Calculated properties

PBE+D3(BJ) run on Ti2S3Te in P3m1, -1% biaxial strain in the (0001) plane finished: unit-cell edge length a = 3.330 angstrom, unit-cell edge length c = 12.28 angstrom, ρ_calc = 4.499 g cm⁻³, mean nearest-neighbor separation = 2.474 angstrom, smallest first-neighbour distance of sulfur = 2.365 angstrom, longest S bond length in the first coordination shell = 2.444 angstrom
DFT-PBEsol run on BiS2 in C2/m, #12, uniaxial strain ε = +1.6% along [100] finished: unit-cell edge length a = 16.01 angstrom, length of lattice vector b = 3.968 angstrom, unit-cell edge length c = 11.25 angstrom, ρ_calc = 6.495 g cm⁻³, mean nearest-neighbor separation = 2.456 angstrom, smallest first-neighbour distance of sulfur = 2.057 angstrom